DFT results

CaGeOSe2 (P212121), As on Se's site by the study of a defect (r²SCAN+rVV10, against HSE06's band edges, with one trapped carrier's self-interaction removed) -> defect formation energy (DFE) with EF at the center of the band gap, under defect-favoring growth conditions 1.63 eV
ordered Hg0.8Cd0.2S (P3m1, trigonal), H_i by the study of a defect (r²SCAN+rVV10, against HSE06's band edges) -> defect formation energy (DFE) with EF at the center of the band gap, under defect-favoring growth conditions 0.54 eV
Be2GaAlSbAsTe2 (P21, monoclinic), H_i by the study of a defect (r²SCAN+rVV10, against HSE06's band edges) -> defect formation energy (DFE) with EF at the center of the band gap, under defect-favoring growth conditions 1.39 eV
AgBeGaTe3 (Cm, monoclinic), H_i by the study of a defect (r²SCAN+rVV10, against HSE06's band edges) -> defect formation energy (DFE) with EF at the center of the band gap, under defect-favoring growth conditions 1.64 eV
Y2SiPoO4 (Pbcm, orthorhombic), H_i by the study of a defect (r²SCAN, against HSE06's band edges) -> defect formation energy (DFE) with EF at the center of the band gap, under defect-favoring growth conditions 1.71 eV
ordered In0.875Ga0.125P (F-43m, cubic), Zn_In by the study of a defect (r²SCAN+rVV10, against HSE06's band edges) -> defect formation energy (DFE) with EF at the center of the band gap, under defect-favoring growth conditions 0.21 eV
BeGaAsTe (R3m, rhombohedral), H_i by the study of a defect (r²SCAN+rVV10, against HSE06's band edges) -> defect formation energy (DFE) with EF at the center of the band gap, under defect-favoring growth conditions 2.08 eV
kesterite Cu2ZnSiTe4, H_i by the study of a defect (r²SCAN, against HSE06's band edges) -> defect formation energy (DFE) with EF at the center of the band gap, under defect-favoring growth conditions 1.61 eV
zinc silicon nitride (Pmc21, orthorhombic), Ag_i by the study of a defect (r²SCAN, against HSE06's band edges, with one trapped carrier's self-interaction removed) -> defect formation energy (DFE) with EF at the center of the band gap, under defect-favoring growth conditions 6.76 eV, interstitial incorporation energy of silver from its elemental phase, with the Fermi level at the centre of the band gap 6.57 eV
AlGe2As (Pmm2, orthorhombic), H_i by the study of a defect (r²SCAN+rVV10, against HSE06's band edges) -> defect formation energy (DFE) with EF at the center of the band gap, under defect-favoring growth conditions 1.71 eV
MgAl6As4Se4 (I-42m), Be on Al's site by the study of a defect (r²SCAN+rVV10, against HSE06's band edges, with one trapped carrier's self-interaction removed) -> defect formation energy (DFE) with EF at the center of the band gap, under defect-favoring growth conditions 0.72 eV
Ca3Al2P4 (C2/c, monoclinic), Si_P by the study of a defect (r²SCAN, against HSE06's band edges) -> defect formation energy (DFE) with EF at the center of the band gap, under defect-favoring growth conditions 0.68 eV
Tl4PbU3O12 (Im-3m, cubic), N_O by the study of a defect (r²SCAN, against HSE06's band edges) -> defect formation energy (DFE) with EF at the center of the band gap, under defect-favoring growth conditions 3.59 eV
Ca2Sc2O5 (Pnma), N on O's site by the study of a defect (r²SCAN, against HSE06's band edges) -> defect formation energy (DFE) with EF at the center of the band gap, under defect-favoring growth conditions 1.62 eV
ordered GeSe0.75S0.25 (Pm, monoclinic), H_i by the study of a defect (r²SCAN+rVV10, against HSE06's band edges) -> defect formation energy (DFE) with EF at the center of the band gap, under defect-favoring growth conditions 1.34 eV
CuCdAlTe3 (Cm, monoclinic), Be_Al by the study of a defect (r²SCAN+rVV10, against HSE06's band edges) -> defect formation energy (DFE) with EF at the center of the band gap, under defect-favoring growth conditions -0.18 eV
Ga2BAs3 (P42/mnm, tetragonal), H_i by the study of a defect (r²SCAN, against HSE06's band edges) -> defect formation energy (DFE) with EF at the center of the band gap, under defect-favoring growth conditions 1.45 eV
Cu4TiS4 (R3m, rhombohedral), P_S by the study of a defect (r²SCAN, against HSE06's band edges) -> defect formation energy (DFE) with EF at the center of the band gap, under defect-favoring growth conditions 1.01 eV
LiMgCdAlS4 (Pc, monoclinic), P_S by the study of a defect (r²SCAN+rVV10, against HSE06's band edges) -> defect formation energy (DFE) with EF at the center of the band gap, under defect-favoring growth conditions 1.70 eV
ZnInAl2AsSe4 (P1, triclinic), N_Se by the study of a defect (r²SCAN+rVV10, against HSE06's band edges, with one trapped carrier's self-interaction removed) -> defect formation energy (DFE) with EF at the center of the band gap, under defect-favoring growth conditions 2.17 eV
wolframite-type magnesium wolframate, Cl_i by the study of a defect (r²SCAN, against HSE06's band edges) -> defect formation energy (DFE) with EF at the center of the band gap, under defect-favoring growth conditions 5.56 eV, interstitial incorporation energy of chlorine from its elemental phase, with the Fermi level at the centre of the band gap 4.36 eV
Cu2Zn5BeAl2Se4S6 (C2, monoclinic), As_Se by the study of a defect (r²SCAN, against HSE06's band edges, with one trapped carrier's self-interaction removed) -> defect formation energy (DFE) with EF at the center of the band gap, under defect-favoring growth conditions 0.50 eV
chalcopyrite CdSiAs2 (I-42d), Ge on As's site by the study of a defect (r²SCAN+rVV10, against HSE06's band edges) -> defect formation energy (DFE) with EF at the center of the band gap, under defect-favoring growth conditions 0.69 eV
BeS (R3m), Li on Be's site by the study of a defect (r²SCAN, against HSE06's band edges, with one trapped carrier's self-interaction removed) -> defect formation energy (DFE) with EF at the center of the band gap, under defect-favoring growth conditions -0.16 eV